First-principles data

formula & case & theory & remark & result \\
\hline
gas-phase reaction Hf(NMe2)(OMe)3 → Hf(OMe)3 + NMe2 & - & a collision-limit estimate on PBE0-D3(BJ) & not checked against measurements & upper bound on log10(k∞/s⁻¹) at 200 °C -18.9; upper bound on log10(k∞/s⁻¹) at 300 °C -12.0; upper bound on log10(k∞/s⁻¹) at 400 °C -7.1 \\
amorphous InGaZnO4 (cooled at 3 K/ps) & Ga atom (bonded to 4 O at 1.81 to 1.86 Å), defect-free, quenched sample 4 & LAK on r2SCAN geometries & such values missed their lab check; a learned potential made the glass & C_Q (e²qQ/h) of ⁷¹Ga -14.7 MHz \\